Computed values

bare InP(110) following bromine adsorption, 8.2 × 10¹⁴ cm⁻² Br added, 1.47 nm² surface cell
functional: rev-vdW-DF2//r²SCAN+rVV10
remark: a rebuilt layer, which a real surface needn't reach; r2SCAN+rVV10 missed its lab check on level shifts
ΔE_vac vs. the unmodified surface (referenced to the potential deep in the slab): 1.54 eV

initially clean β-Si3N4(10-10) surface after adsorption of 6.8 HBr molecules per nm², 1.32 nm² surface cell
functional: rev-vdW-DF2//r²SCAN+rVV10
remark: a rebuilt layer, which a real surface needn't reach
ΔE_vac vs. the unmodified surface (referenced to the potential deep in the slab): -0.50 eV

hydroxylated rutile SnO2(110) with 4.7 terminal and 4.7 bridging OH per nm², after replacement of 0.8 OH per nm² by Br, 1.29 nm² surface cell
functional: HSE06//r²SCAN+rVV10
remark: sensitive to the slab's thickness
ΔE_vac vs. the unmodified surface (referenced to the potential deep in the slab): 0.18 eV

diamond(100)-(2×1):H (one H on each dimer atom) with 4.0 HF/nm² adsorbed, 1.01 nm² surface cell
functional: HSE06//r²SCAN+rVV10
remark: a rebuilt layer, which a real surface needn't reach; r2SCAN+rVV10 missed its lab check on level shifts
ΔE_vac vs. the unmodified surface (referenced to the potential deep in the slab): 0.86 eV

AlN(10-10) terminated by one OH per top Al and one H per top N, after OH→Br substitution of 2.2 per nm², 0.93 nm² surface cell
functional: HSE06//r²SCAN+rVV10
remark: the starting surface has a lower form
ΔE_vac vs. the unmodified surface (referenced to the potential deep in the slab): 0.65 eV

a rearranged form of bare monoclinic ZrO2(001), after replacing 0.9 O per nm² by 2 Br each, 1.07 nm² cell
functional: HSE06//r²SCAN+rVV10
ΔE_vac vs. the unmodified surface (referenced to the potential deep in the slab): 0.33 eV

SrO-terminated (001) surface of tetragonal SrTiO3, bare before adsorbing 14.9 HF per nm², 1.21 nm² surface cell
functional: RPBE//r²SCAN+rVV10
remark: a rebuilt layer, which a real surface needn't reach
ΔE_vac vs. the unmodified surface (referenced to the potential deep in the slab): 3.00 eV

initially bare GaAs(110), after adsorbing 2.2 O per nm², 1.35 nm² cell
functional: rev-vdW-DF2//r²SCAN+rVV10
remark: a rebuilt layer, which a real surface needn't reach; r2SCAN+rVV10 missed its lab check on level shifts
ΔE_vac vs. the unmodified surface (referenced to the potential deep in the slab): -0.12 eV

initially bare 4H-SiC(11-20), after adsorbing 7.5 Cl per nm², 1.07 nm² cell
functional: rev-vdW-DF2//r²SCAN+rVV10
remark: r2SCAN+rVV10 missed its lab check on level shifts
ΔE_vac vs. the unmodified surface (referenced to the potential deep in the slab): 0.63 eV

clean (2×2) adatom-reconstructed Si(111) surface, with rest atoms, after uptake of 15.6 Br atoms/nm², 1.53 nm² surface cell
functional: HSE06//r²SCAN+rVV10
remark: a rebuilt layer, which a real surface needn't reach; r2SCAN+rVV10 missed its lab check on level shifts
ΔE_vac vs. the unmodified surface (referenced to the potential deep in the slab): 1.09 eV

initially bare (110)-oriented rutile TiO2 after a surface uptake of 7.8 × 10¹⁴ HBr/cm², 1.15 nm² surface cell
functional: r²SCAN+rVV10
remark: a rebuilt layer, which a real surface needn't reach; sensitive to the slab's thickness
ΔE_vac vs. the unmodified surface (referenced to the potential deep in the slab): 1.39 eV